First-principles data

* diamond cubic Si (Fd-3m), As on Si's site next to interstitial C, net spin 1 μB at charge 0 and 0 μB at charge -1: DD-r²SCAN (remark: it has rearranged away from the named sites; such values missed their lab check) energy released on relaxing charge state 0 from the equilibrium geometry of charge state -1 to its own 0.09 eV, dimensionless Huang–Rhys coupling constant S for the defect relaxing in charge state 0 from its charge -1 geometry 2.9, effective phonon energy at charge 0, 0/-1 configuration coordinate 32 meV, energy released on relaxing charge state -1 from the equilibrium geometry of charge state 0 to its own 0.09 eV, dimensionless Huang–Rhys coupling constant S for the defect relaxing in charge state -1 from its charge 0 geometry 2.8, effective phonon energy at charge -1, 0/-1 configuration coordinate 33 meV
* an isolated pair of neutral N and Au atoms, lowest electronic state found, head-on collision, by centre-of-mass energy: scalar-relativistic MP2 (remark: not checked against measurements) classical turning point at 1000 eV 0.4751 Å, classical turning point at 3000 eV 0.3187 Å
* a-In–Ga–Zn–O with cation ratio In:Ga:Zn = 2:2:1, In atom (bonded to 5 O; to 6 O without the defect; 2.55 Å from the defect) at interstitial H (charge -1; as a hydroxyl; nearest metals Ga at 2.4 Å, In at 2.6 Å, In at 2.6 Å, In at 2.6 Å and In at 2.9 Å): HSE06 on r²SCAN geometries (remark: such values missed their lab check, which had only other elements; a learned potential made the glass; it may ionize in a larger cell; metals trap two of the electrons, and in HSE06 such forms are almost never as stable as charge +1) C_Q (e²qQ/h) of ¹¹⁵In 148 MHz
* SiO2/Si(110), Si atom (bonded to 4 Si at 2.36 to 2.64 Å; 2.1 Å from the defect's centre; 6.9 Å into the Si from the interface) at a Si vacancy (charge -2; 6.7 Å into the Si from the interface) in a stack: PBEsol ΔSCF on HSE06 geometries (remark: atoms' shifts narrowly missed their lab check; one small model of the interface; the frozen core made Si's shifts 12% too large in test molecules) Si 2p chemical shift relative to the same atom in the absence of the defect -0.86 eV, initial-state part of the defect-induced Si 2p BE shift (same atom, with vs. without the defect) -0.68 eV, final-state term of ΔE_B(Si 2p) relative to the same atom in the defect-free model -0.18 eV
* +2 charge state of a peroxide created by self-trapping of holes in a-In-Zn-O (In-to-Zn ratio of 1 to 3), mean over sites at the top of the valence band, Fermi level at the conduction band minimum, against the perfect film: DD-PBE0 (remark: a learned potential made the glass; not checked against measurements, and a related check on crystals missed) formation energy in charge state +2 3.17 eV
* the reaction CH3CH2CHCH2* → CH3CHCHCH2* + H* on Ru(0001): RPBE//rev-vdW-DF2 transition-state energy relative to the adsorbed reactant 0.45 eV, transition-state energy relative to the gas-phase reactant 0.17 eV
* transition state for the gas-phase ligand-exchange reaction HfCl4 + SiH2I2 → HfCl3I + SiH2ClI, singlet path: ωB97X-D3(BJ) interatomic distance R(Si-Cl) of the incipient bond 2.31 Å, MBO of the forming Si–Cl bond 0.68
* a-In–Ga–Zn–O with cation ratio In:Ga:Zn = 5:1:3, O atom (bonded to 3 In and 1 Zn; to 3 In without the defect; 3.89 Å from the defect) at an O vacancy (charge +2; the missing O was bonded to 2 In, 1 Ga and 1 Zn; nearest metals In at 2.3 Å, In at 2.3 Å, Zn at 2.5 Å, Ga at 2.9 Å and In at 3.3 Å): DFT (r2SCAN) (remark: not checked against measurements; a learned potential made the glass; the structure isn't a minimum in HSE06; includes a lasting rearrangement of the glass; without the cell's charged background, about 0.2 eV higher per unit of positive charge; with the core hole its sign may differ) initial-state chemical shift of the O 1s binding energy from its mean in the defect-free film -0.47 eV, defect-induced initial-state shift in the O 1s binding energy of the same atom 0.34 eV